First-principles data

Compound  Space group  Case  Method  Remark  Result
α-cristobalite SiO₂(101) with 4.9 Q3 silanols (single Si-OH) per nm²  -  reaction La-O-H* + Hf(NMe2)4 → La-O-Hf(NMe2)3* + HNMe2 (next cycle's ligand exchange; following O-H* + LaCp3 → O-La(C5H5)2* + CpH and then O-La(C5H5)2* + H2O → O-La(C5H5)(OH)* + CpH and then O-La(C5H5)(OH)* + H2O → O-La(OH)2* + CpH; the grafted La is bonded to two O and two OH of the surface), 1.63 nm² surface cell  RPBE//r²SCAN+rVV10  not checked against measurements  reaction energy (from the separated reactants to the separated products) -0.69 eV; reaction energy (from the separated reactants to the adsorbed products, before desorption) -1.14 eV; desorption energy of the gaseous product 0.45 eV
a-In–Ga–Zn–O with cation ratio In:Ga:Zn = 2:1:1  -  O atom (bonded to 1 In, 1 Ga and 1 Zn; to 1 In, 1 Ga and 2 Zn without the defect; 1.82 Å from the defect) at an O vacancy (charge +2; the missing O was bonded to 2 In and 2 Zn; nearest metals Zn at 2.2 Å, Zn at 2.4 Å, In at 2.5 Å, In at 2.7 Å and Ga at 2.9 Å)  HSE06 on r²SCAN geometries  such values missed their lab check; a learned potential made the glass; includes a lasting rearrangement of the glass  quadrupole coupling C_Q of ¹⁷O 5.09 MHz
Pmn21-HfO₂ (polar orthorhombic) as a freestanding (110) slab 5 cation layers thick  -  ε_∥ = +1.5% (biaxial), both faces clean, (hkl) in the 3.4 × 5.1 × 3.8 Å setting  one-shot HSE06 on r²SCAN+rVV10 orbitals and geometries  not checked against measurements; the k-mesh can miss a band edge  electron affinity (from the bulk band edge, mean of both faces) 2.73 eV
polar orthorhombic (Pca21) ZrO₂ with Lu on 6.25% of the cation sites and compensating vacancies on 1.56% of the O sites  -  (111)-oriented film, ε = 0% (biaxial), one Zr₃₀Lu₂O₆₃ special quasirandom structure, monodomain, x1 along the long cell axis, x3 along P referenced to fluorite  r2SCAN meta-GGA  not checked against measurements  elastic constant C44 80 GPa; elastic constant C55 74 GPa; elastic constant C66 108 GPa
the reaction MoF* + H* → Mo* + HF* on Mo(110)  -  -  harmonic transition-state theory on RPBE//rev-vdW-DF2  the saddle is only one stage's, and another may be higher; DFT didn't follow the whole path  log10 of the forward rate constant in s⁻¹ (200 °C, per site at unit coverages) -6.4; log10 of the forward rate constant in s⁻¹ (300 °C, per site at unit coverages) -2.7; log10 of the forward rate constant in s⁻¹ (400 °C, per site at unit coverages) -0.2; log10 of the backward rate constant in s⁻¹ (300 °C, per site at unit coverages) 13.1
CaPdPb  #189  structure optimized with r2SCAN  LAK  -  product ρλ of resistivity and mean free path (constant mean free path, along a) 23.1 ×10⁻¹⁶ Ω m²; product ρλ of resistivity and mean free path (constant mean free path, along c) 17.2 ×10⁻¹⁶ Ω m²; product ρλ of resistivity and mean free path (constant mean free path, from the conductivity's mean over directions) 20.7 ×10⁻¹⁶ Ω m²
amorphous Ga-Zn-O with Ga:Zn = 1:1  -  Ga atom (neighbours O at 1.82, 1.83, 1.84 and 1.88 Å; H at 2.08 Å; nearest metal Zn at 2.87 Å; 2.0 Å from the defect) at an O vacancy holding two H (charge +1; as two H on metals; the missing O was bonded to 2 Ga and 1 Zn; nearest metals Ga at 2.0 Å, Zn at 2.0 Å, Ga at 2.4 Å, Zn at 3.1 Å and Ga at 3.2 Å)  r2SCAN meta-GGA  a learned potential made the glass; the structure isn't a minimum in HSE06; this method's Ga and In couplings were 30 to 70% too small in two measured radicals; the isotropic part lacks core polarization; this form is never the stable one in HSE06  isotropic ⁶⁹Ga hyperfine coupling -50.2 MHz; principal ⁶⁹Ga hyperfine value (smallest in size) -37.3 MHz; principal ⁶⁹Ga hyperfine value (middle in size) -53.9 MHz; principal ⁶⁹Ga hyperfine value (largest in size) -59.3 MHz
4H-SiC  -  scandium at the carbon position (Sc_C), polytype 4H, h site, charge q = +1, relaxed off-site into a configuration resembling Sc_i–V_C, free-carrier scattering omitted, defect density 1e20/cm³  HSE06 (partly with r²SCAN force constants) + T-matrix and Boltzmann transport  the same calculation in r2SCAN missed its lab check on dopants that give free carriers; the defect's scattering is probably a little low; from a small supercell, whose images affect the defect strongly  lattice thermal conductivity at 300 K (perpendicular to c) 192 W/(m K); lattice thermal conductivity at 300 K (along c) 173 W/(m K)